Computed values

AlV<sub>7</sub> (space group Cmmm, no. 65) by r²SCAN -> density of states N(E) averaged over approximately E<sub>F</sub> ± 0.4 eV 1.175 states/eV per atom
Ni<sub>5</sub>PdSe<sub>8</sub> (space group I-4m2, no. 119), neutral Se self-interstitial (Se<sub>i</sub>), 28-atom cell by r²SCAN -> maximum atomic displacement in the host lattice 1.849 angstrom
MnCa<sub>2</sub>I<sub>6</sub> (space group R-3, no. 148), 2D sheet, 1 layer by r²SCAN+rVV10 -> valence band maximum below the vacuum level 6.49 eV
(100)-oriented CoTe<sub>2</sub> surface (space group C2/m, no. 12), 9.6 Å film by SevenNet-0 (machine-learned potential) -> surface energy per unit area 0.39 J m⁻²
ordered Cd<sub>0.75</sub>Hg<sub>0.25</sub>Se (space group Amm2, no. 38) by PET-OMat-S (machine-learned potential) -> heat of formation -0.51 eV per atom
HfPt3S8 (space group C2/m), sheet, 1 layer by HSE06+D3 -> electron band mass 0.33 m_e
ordered Na<sub>0.8</sub>Li<sub>0.2</sub>I (space group R-3m, no. 166), neutral I vacancy (V<sub>I</sub>) (site 1 of 3), 30-atom cell, from the pure elements by r²SCAN -> defect formation enthalpy ΔH<sub>f</sub> 4.01 eV
ZrLa<sub>2</sub>CaO<sub>6</sub> (space group P2<sub>1</sub>/c, no. 14) by GGA-PBEsol -> bulk modulus 139 GPa
SnIn<sub>8</sub>Ca<sub>2</sub> (space group Cmmm, no. 65), Sr on the Ca site (Sr<sub>Ca</sub>), 1 in 6 by LDA (remark: doubtful: it includes the strain energy of another functional's geometry) -> ΔE<sub>sub</sub> 0.12 eV
(001)-oriented Zr<sub>4</sub>N<sub>5</sub> surface (space group C2/m, no. 12), 6.8 Å film by r²SCAN -> surface energy per unit area 1.42 J m⁻²
(110)-oriented Pd<sub>3</sub>Se<sub>4</sub> surface (space group C2/m, no. 12), 10.9 Å film by HSE12s -> density of states N(E) averaged over approximately E<sub>F</sub> ± 0.2 eV 0.273 states/eV per atom
(001)-oriented Ga<sub>4</sub>Cu<sub>4</sub>Ca<sub>3</sub> surface (space group I-43m, no. 217), 11.1 Å film by HISS -> E<sub>vac</sub> − E<sub>F</sub> 4.27 eV
Ni<sub>8</sub>LaP<sub>2</sub> (space group C2/m, no. 12), neutral Ni vacancy (V<sub>Ni</sub>) (next to 9 Ni and 1 P), 33-atom cell by rMS-RPBEl -> density of states N(E) averaged over approximately E<sub>F</sub> ± 0.4 eV 0.746 states/eV per atom
ordered Cd<sub>0.25</sub>Hg<sub>0.75</sub>Te (space group P-4m2, no. 115), In on the Hg site (In<sub>Hg</sub>) (site 2 of 2), 1 in 12 by r²SCAN -> ΔE<sub>sub</sub> -0.08 eV
PtLa<sub>4</sub>SeS<sub>2</sub> (space group P2/m, no. 10), Br on the S site (Br<sub>S</sub>) (site 1 of 2), 1 in 8 by SCAN+rVV10 (remark: doubtful: it includes the strain energy of another functional's geometry) -> ΔE<sub>sub</sub> 1.50 eV
In5Ga3As4Sb4 (space group P1), neutral As-on-Ga antisite (site 2 of 3), 32-atom cell by B3LYP -> calculated largest energy gap near the Fermi level 0.209 eV, calculated ε(lowest unoccupied) − ε(highest occupied) 0.209 eV
HfSi2C3 (space group Imm2), (100) surface, 4.8 Å film by HSE -> calculated E<sub>g</sub> 0.55 eV
As<sub>2</sub>Se<sub>3</sub> (space group C2/m, no. 12), Pd on the As site (Pd<sub>As</sub>) (6-fold site), 1 in 12 by r²SCAN -> cell spin magnetic moment 1 μ_B, maximum local spin moment 0.351 μ_B
Y3GeTe2 (space group P-3m1), (10-10) surface, 11.0 Å film by r²SCAN -> density of states N(E) averaged over approximately E<sub>F</sub> ± 0.2 eV 0.426 states/eV per atom
Cu3Al4 (space group R3m) by GGA-PBEsol -> volume per atom 13.8 Å3/atom
Zr3TiO8 (space group Fmm2), Bi substituting for Zr (4-fold site), 1 in 6 by DD-PBE0 -> calculated largest energy gap near the Fermi level 2.548 eV, calculated ε(lowest unoccupied) − ε(highest occupied) 1.119 eV, cell spin magnetic moment 1 μ_B, maximum local spin moment 0.192 μ_B
OsGe (space group P2<sub>1</sub>3, no. 198) by evGW0@PBEsol -> median optical transition energy E<sub>med</sub> 3.253 eV
AuMgBa (space group P-62m, no. 189) by mBEEF (remark: doubtful: it includes the strain energy of another functional's geometry) -> heat of formation -0.62 eV per atom
TiCl<sub>3</sub> (space group C2/c, no. 15), neutral Cl vacancy (V<sub>Cl</sub>) (site 3 of 3), 32-atom cell by r²SCAN+D3(BJ) -> average outward breathing displacement of the defect's nearest neighbours 0.291 angstrom, maximum atomic displacement in the host lattice 0.391 angstrom
Ba4Mg5La (space group P4/mmm), neutral Ba vacancy (8-fold site), 40-atom cell, from the pure elements by PET-OMat-S (machine-learned potential) -> defect formation enthalpy ΔH<sub>f</sub> 1.15 eV
Ag5SF4 (space group I4/m), (100) surface, 7.8 Å film by vdW-DF-cx (remark: doubtful: it includes the strain energy of another functional's geometry) -> surface energy per unit area 0.70 J m⁻²
LaRuSn3 (space group I4mm) by r²SCAN -> density of states N(E) averaged over approximately E<sub>F</sub> ± 0.4 eV 0.422 states/eV per atom
Cr<sub>3</sub>Ag<sub>3</sub>Rb<sub>6</sub>SeCl<sub>17</sub> (space group P1, no. 1) by HSE (remark: doubtful) -> calculated largest energy gap near the Fermi level 1.383 eV, calculated ε(lowest unoccupied) − ε(highest occupied) 1.383 eV, maximum local spin moment 3.011 μ_B
BiZnMg (space group C2/m, no. 12), 2D sheet, 3 layers by HSE06+D3(BJ) -> E<sub>vac</sub> − E<sub>F</sub> 4.04 eV
PbInLa<sub>6</sub>Ge (space group P-6, no. 174) by r²SCAN -> density of states N(E) averaged over approximately E<sub>F</sub> ± 0.4 eV 1.145 states/eV per atom, mixing enthalpy with respect to P-62m La<sub>6</sub>InGe<sub>2</sub> and P-62m La<sub>6</sub>InPb<sub>2</sub> 1.332 meV/atom
Sc<sub>8</sub>Si<sub>4</sub>TeSe<sub>3</sub> (space group R-3m, no. 166) by GGA-PBEsol -> volume per atom 20.4 Å3/atom
Rh<sub>3</sub>ScC (space group Pm-3m, no. 221), neutral interstitial O atom (O<sub>i</sub>), 35-atom cell, from the pure elements by MACE-MPA-0 (machine-learned potential) -> defect formation enthalpy ΔH<sub>f</sub> -0.69 eV